DFT results

HSE06 (partly with r²SCAN force constants) + T-matrix and Boltzmann transport run on MgO, K substituting for Mg, charge -1, no free-carrier scattering, 1e20 defects/cm³ (remark: the same calculation in r2SCAN missed its lab check on dopants that give free carriers; the defect's scattering is probably a little low) finished: κ_L reduction at 300 K = 21 %, excess thermal resistivity at 300 K = 4.7 m K/kW
HISS run on HfSiO4 (I41/amd), vacancy of Hf, net spin 1 μB at charge +1 and 0 μB at charge 0 finished: total mass-weighted distortion ΔQ (+1/0) = 2.67 amu^½ Å, maximum displacement of any atom between the q = +1 and q = 0 geometries = 0.17 Å
HSE06 ΔSCF on r²SCAN+rVV10 geometries run on HfO₂ (amorphous, 6.7 surface OH per nm²), C atom (bonded to 3 H and Al; 0.3 Å below the adsorbate-free surface's top heavy atom) of intact adsorbed AlMe2(OiPr), coverage 0.84 per nm² (remark: not checked against measurements; one small patch, and a learned potential made the glass) finished: ΔBE(C 1s) vs. C bonded to 3 H and Al in AlMe2(OiPr)(g) = -2.35 eV
r2SCAN run on amorphous 2:2:1 indium-gallium-zinc oxide, In atom (with a share of the trapped electrons; neighbours O at 2.17, 2.18, 2.23, 2.27 and 2.60 Å; nearest metal Ga at 2.61 Å; 3.3 Å from the defect) at interstitial H (charge -1; as a hydroxyl; nearest metals Ga at 2.3 Å, In at 2.6 Å, In at 2.7 Å, Ga at 2.7 Å and In at 2.9 Å) (remark: such values missed their lab check, which had only other elements; a learned potential made the glass; the structure isn't a minimum in HSE06; metals trap two of the electrons, and in HSE06 such forms are almost never as stable as charge +1) finished: QCC C_Q for In-115 = -175 MHz, quadrupolar asymmetry parameter η_Q = 0.59